clean (100) surface of copper, recoil ejection of Cu from the surface, kick 25° from the outward normal at a random open azimuth to the Cu atom, which has 8 Cu-Cu bonds to the surface and is outermost, 1.01 nm² cell at 0 K / r²SCAN molecular dynamics (remark: not checked against measurements; may be off, as the trajectory didn't conserve energy well) / estimated asymptotic outward kinetic energy of Cu for an initial recoil energy of 6.872 eV: 0.27 eV
hexagonal GaN, complex formed by Mn replacing Ga and Cd replacing Ga, charge -1, spin 2, about Cs symmetry, nucleus: Ga with 4 N at 1.95 Å, 3.18 Å from the atom with the most spin, mean of 2 alike / DD-PBE0 on HSE06 geometries (remark: the isotropic part lacks core polarization) / isotropic hyperfine parameter a(⁶⁹Ga): 10.6 MHz / dipolar hyperfine coupling T(⁶⁹Ga) (A∥ = A<sub>iso</sub> + 2T): 0.70 MHz
hydroxylated anatase TiO<sub>2</sub>(001) with 4.7×10¹⁴ cm⁻² terminal OH groups, reaction O-H* + MgCp2 → O-Mg(C5H5)* + CpH (first ligand exchange), 1.28 nm² cell / r²SCAN+rVV10 (remark: not checked against measurements; a structure isn't fully relaxed) / adsorption energy of the reactant before it reacts (negative values mean binding): -0.98 eV
Mg_i in amorphous SrTiO<sub>3</sub>, charge +2, mean over cells / PBEsol on r²SCAN geometries (remark: not checked against measurements; a learned potential made the glass) / diffusion barrier for 10 Å of travel starting at the global-minimum site: 1.99 eV
Ru(EtCp)2 adsorbed on bare hexagonal La2O3(0001), coverage 0.83 per nm², intact / r²SCAN+rVV10 / net atoms-in-molecules (Bader) charge on the adsorbate: -0.06 e / vacuum level shift upon adsorption: -0.37 eV
a Si dangling bond (backed by three O) with added SH near the interface of SiO2 on Si(110), 4.3 Å into the amorphous SiO2 from interface 2 / HSE06 hybrid DFT (remark: one site in one model; the site was built around H, so may be tight; a lower structure may be missing; not checked against measurements) / passivation reaction energy (negative if exothermic) exchanging atoms with orthorhombic S8 and H2 molecules (Fermi level at mid-gap of Si): -2.00 eV / reaction energy ΔE of defect + H<sub>2</sub>S → passivated defect + 1/2 H<sub>2</sub> (Fermi level at Si midgap, negative when exothermic): -1.57 eV
ZB InP, complex formed by a P antisite on the In site and N replacing P, charge +1, spin 1/2, about C3v symmetry, nucleus: In with 4 P at 2.55 to 2.56 Å, 4.43 Å from the atom with the most spin, mean of 3 alike / PBEsol on HSE06 geometries (remark: this charge is never the stable one; the isotropic part lacks core polarization) / ¹¹⁵In isotropic hyperfine constant: -8.70 MHz / axial hyperfine parameter b for indium-115 (with A∥ = a + 2b): -0.27 MHz
Si<sub>28</sub>B<sub>6</sub>P<sub>4</sub>O<sub>75</sub> glass (a borophosphosilicate with Si, B and P in the atomic proportions 14:3:2), reaction Si-O + HCl → Si-Cl + H-O of one molecule with one Si-O bond, at one 1.61 Å bond picked as typical, with the attacked Si bonded to 4 O, and the leaving O to 2 Si at an angle of 147° to the bond / r²SCAN+rVV10 (remark: the glass is a bond-switching model; the highest of 2 saddles) / calculated zone-center band gap of the transition-state supercell: 5.48 eV
amorphous SiO2 of low density, reaction Si-O + HCl → Si-Cl + H-O of one molecule with one Si-O bond, at one 1.63 Å bond picked as typical, with the attacked Si bonded to 4 O, and the leaving O to 2 Si at an angle of 127° to the bond / PBE0-D3(BJ) on r²SCAN+rVV10 geometries (remark: not checked against measurements; the glass is a bond-switching model) / E(pre-reaction complex) − E(empty glass) − E(free molecule): -0.41 eV
CF<sub>3</sub>C(O)CCO(ads) → CC(CF<sub>3</sub>)O(ads) + CO(ads) on Rh(100) / rev-vdW-DF2 (remark: this method missed its lab check) / activation energy from the adsorbed reactant: 0.54 eV
gas-phase oxidative addition Rh(hfac)(CO) + CH<sub>3</sub>CH<sub>2</sub>I → Rh(C<sub>2</sub>H<sub>5</sub>)(hfac)I(CO), hfac: hexafluoroacetylacetonate / PBE0-D3(BJ)//ωB97X-D3(BJ) (remark: the same calculation in ωB97M-V missed its lab check on activation energies; backside and radical paths weren't searched) / ΔH‡(298 K) relative to separated reactants on the singlet surface: -52.0 kJ mol⁻¹
amorphous ternary oxide containing indium and gallium in a mole ratio of 1 to 1, Ga atom (bonded to 4 O at 1.83 to 1.89 Å) (the lower in coupling of 2 such), defect-free, quenched sample 8 / LAK on r²SCAN geometries (remark: such values missed their lab check; a learned potential made the glass; the sign means little, as η is near 1) / C_Q (e²qQ/h) of ⁷¹Ga: -16.1 MHz